Task: estimate the DFT (r2SCAN) result for TeS2 (tellurium disulfide) (P-3m1) (remark: doubtful: it includes the strain energy of another functional's geometry).
Answer: structural energy difference relative to the P212121 form -40.76 meV/atom

Q: What does PET-OMat-S (machine-learned potential) give for La2Au3Al4Ge (P-4m2) (-2% uniaxial strain along [100])?
A: The strain energy per atom is 2.847 meV/atom and the uniaxial stress (tension positive) is -2.128 GPa.

Task: estimate the DFT (r2SCAN) result for YSc3BN5 (Imm2).
Answer: me* 1.99 m_e

Q: What does BEEF-vdW give for Ti5RuFe4 (P4/mmm) (+2.4% uniaxial strain along [110], other dimensions held)?
A: The density of electronic states g(E) within roughly 0.2 eV on either side of the Fermi level is 0.352 states/eV per atom, the strain energy per atom is 6.500 meV/atom and the uniaxial stress (tension positive) is 7.222 GPa.

Task: estimate the hybrid DFT (HSE06) result for Mg3ZnO4 (Cmmm).
Answer: V/N 9.4 Å³ per atom

Task: estimate the MACE-MPA-0 (machine-learned potential) result for V3Rh2Pt (P4/mmm).
Answer: V/N 13.9 Å³ per atom

Task: estimate the DFT (r2SCAN) result for Sr3Cu2Fe2O5S2 (I4/mmm) (-1% biaxial strain in the (001) plane).
Answer: magnetic moment 0.67 μB per atom

Task: estimate the DFT (r2SCAN) result for CaPb4Se5 (I4/m).
Answer: ΔHf -1.00 eV atom⁻¹